Computed values

tetragonal CsO2 (I4/mmm), at a pressure of 1 GPa by PBEsol → N(E) within ~0.2 eV of EF 2.036 states/eV per atom, avg. Fermi velocity vF 1.050 10⁵ m/s
Co6NbTa (P-6m2) by WC → N(E) within ~0.2 eV of EF 0.914 states/eV per atom
Co6TaW (P-6m2), biaxial ε∥ = +0.75%, (11-20) plane by AM05 → N(E) within ~0.2 eV of EF 0.994 states/eV per atom
CHfN2Nb2 (P-3m1), lattice parameters set to TiNb2CN2 values by r²SCAN → N(E) within ~0.2 eV of EF 0.325 states/eV per atom
C2GeSi4Sn (Pm) by PBEsol → N(E) within ~0.2 eV of EF 0.262 states/eV per atom
BrNiS, ultrathin sheet by LDA → N(E) within ~0.2 eV of EF 0.618 states/eV per atom
LaMg2Ge2 (P-3m1), on the lattice of LaAl2Ge2 by PBE → N(E) within ~0.2 eV of EF 0.516 states/eV per atom
Cd4SSe3 (P4/mmm) by PBEsol (remark: doubtful) → N(E) within ~0.2 eV of EF 0.151 states/eV per atom
D023-Ga3Zr by LDA → N(E) within ~0.2 eV of EF 0.224 states/eV per atom
CoGa2Mn3V2 (R3m) by PBE (remark: doubtful) → N(E) within ~0.2 eV of EF 0.470 states/eV per atom, spin polarization ratio near the Fermi energy -78.65 %, maximum local spin moment 1.234 μ_B
CaTaO3 (Pm-3m) by PBE → N(E) within ~0.2 eV of EF 0.242 states/eV per atom, G_Hill 58.27 GPa, polycrystalline Young's modulus (Hill) 158.6 GPa, elastic modulus C11 396.9 GPa, elastic modulus C12 85.65 GPa, elastic modulus C44 25.84 GPa
C5MoW4 (Cm), -1% [010] uniaxial strain by PBEsol → N(E) within ~0.2 eV of EF 0.160 states/eV per atom, E_strained − E_unstrained 2.396 meV per atom, uniaxial stress (tension positive) -6.794 GPa
ZrMoSe3Te (P3m1), -1.6% biaxial strain in the (0001) plane by LDA → N(E) within ~0.2 eV of EF 0.478 states/eV per atom
TaW3 (Pm-3n), biaxial ε∥ = -2%, (110) plane by r²SCAN → N(E) within ~0.2 eV of EF 0.622 states/eV per atom
CsCl-type AuLi (Pm-3m) by AM05 → N(E) within ~0.2 eV of EF 0.248 states/eV per atom
Ba2O6PbSn (P4/mmm), biaxial ε∥ = +1%, (001) plane by LDA (remark: doubtful) → N(E) within ~0.2 eV of EF 0.085 states/eV per atom
GeNi2Si (P21) by r²SCAN → N(E) within ~0.2 eV of EF 0.358 states/eV per atom
ErGa3 (Pm-3m), at a pressure of 15 GPa by WC → N(E) within ~0.2 eV of EF 2.043 states/eV per atom, avg. Fermi velocity vF 1.315 10⁵ m/s, spin polarization ratio near the Fermi energy -87.93 %, maximum local spin moment 2.513 μ_B
Pd3Se5Te (P3m1) by r²SCAN+rVV10 → N(E) within ~0.2 eV of EF 0.410 states/eV per atom
rock-salt CrN (Fm-3m), -1% [111] uniaxial strain by r²SCAN (remark: not the ground state; doubtful: the average over energy may be far from the value at the Fermi level itself, and can even change the other way) → N(E) within ~0.2 eV of EF 0.380 states/eV per atom
GeIrPtSi (Pm), biaxial ε∥ = +3%, (001) plane by PBEsol → N(E) within ~0.2 eV of EF 0.191 states/eV per atom
MoN2W (P-3m1) by PW91 → N(E) within ~0.2 eV of EF 0.450 states/eV per atom, avg. Fermi velocity vF 7.178 10⁵ m/s
FeTe, ultrathin sheet by PBE (remark: doubtful) → N(E) within ~0.2 eV of EF 0.523 states/eV per atom, spin polarization ratio near the Fermi energy 11.18 %
AuPt (Pm-3m) by PBE → N(E) within ~0.2 eV of EF 0.759 states/eV per atom, avg. Fermi velocity vF 4.539 10⁵ m/s, G_Hill 35.90 GPa, polycrystalline Young's modulus (Hill) 101.1 GPa, relative energy E_rel vs. the CuPt-type polymorph 74.72 meV per atom
hexagonal NW (P-6m2) by r²SCAN → N(E) within ~0.2 eV of EF 0.493 states/eV per atom, avg. Fermi velocity vF 7.291 10⁵ m/s
AlBSb2 (R3m), biaxial ε∥ = +1.5%, (0001) plane by LDA → N(E) within ~0.2 eV of EF 0.035 states/eV per atom
CoFe3Mn3 (Cm), biaxial ε∥ = -0.5%, (100) plane by LDA (remark: doubtful) → N(E) within ~0.2 eV of EF 1.502 states/eV per atom
WMo2SnTe8, sheet, +2.25% uniaxial strain in its plane, at right angles to a shortest lattice vector by rev-vdW-DF2 → N(E) within ~0.2 eV of EF 0.522 states/eV per atom
Co2CuAl (P4/mmm) by PBE → N(E) within ~0.2 eV of EF 1.250 states/eV per atom, spin polarization ratio near the Fermi energy -72.87 %, G_Hill 76.94 GPa, polycrystalline Young's modulus (Hill) 201.0 GPa, maximum local spin moment 0.663 μ_B, Drude plasma energy ħω_p averaged over directions 4.263 eV
HfN2W (P-6m2), under +4.5% shear between [0001] and [11-20] by r²SCAN → N(E) within ~0.2 eV of EF 0.118 states/eV per atom, E_strained − E_unstrained 13.34 meV per atom, tangential stress 8.595 GPa
Ag3Bi2In3 (Pm) by PBE+D3 → N(E) within ~0.2 eV of EF 0.390 states/eV per atom
Hf3MoN2 (Amm2), lattice parameters set to Hf3ZrN2 values by PBEsol → N(E) within ~0.2 eV of EF 0.548 states/eV per atom